Simulation summary

r2SCAN meta-GGA gives YPtGe2 (yttrium platinum germanide) [Immm] a net magnetization of 0.00 Bohr magnetons per atom.
HSE06 hybrid DFT gives Ca1 O6 Pb2 Te1 [R-3] a net magnetization of 0.00 Bohr magnetons per atom.
r²SCAN+U gives CsFeO2 [Cmce] a net magnetization of 0.00 Bohr magnetons per atom.
r²SCAN+U gives Ca2AlVO5 (calcium aluminum vanadium oxide) [Cm] a net magnetization of 0.00 Bohr magnetons per atom.
r2SCAN meta-GGA gives NaLiSn2S5 (sodium lithium tin sulfide) [Ama2] a net magnetization of 0.00 Bohr magnetons per atom.
r2SCAN meta-GGA predicts that K6Fe2O5 [Cm] has a net magnetization of 0.00 Bohr magnetons per atom.
PBE0 gives scheelite LiYF4 a net magnetization of 0.00 Bohr magnetons per atom.
rev-vdW-DF2 gives Cu2Te (copper telluride) [R-3m] a net magnetization of 0.00 Bohr magnetons per atom.
r²SCAN+rVV10 gives As1 K1 Mo1 O6 [C2/c] a net magnetization of 0.00 Bohr magnetons per atom.
r2SCAN meta-GGA gives Mn5Fe4Si3 (manganese iron silicide) [P-3m1] a net magnetization of 0.58 Bohr magnetons per atom.
r2SCAN meta-GGA predicts that VMo2C2 (vanadium molybdenum carbide) [R-3m] has a net magnetization of 0.00 Bohr magnetons per atom.
r²SCAN+U gives CaSc2O4 (calcium scandium oxide) [Fd-3m] a net magnetization of 0.00 Bohr magnetons per atom.
r²SCAN+U gives CrV2O4 (chromium vanadium oxide) [I41/amd] a net magnetization of 1.14 Bohr magnetons per atom.
DFT (PBE) gives GaSe [Fm-3m] a net magnetization of 0.00 Bohr magnetons per atom.
r²SCAN+rVV10 predicts that SbCH3Cl2 [Pm] has a net magnetization of 0.00 Bohr magnetons per atom.
r2SCAN meta-GGA gives CaCu6O8 (calcium copper oxide) [Pm-3] (remark: the magnetic order is undecided) a net magnetization of 0.00 Bohr magnetons per atom.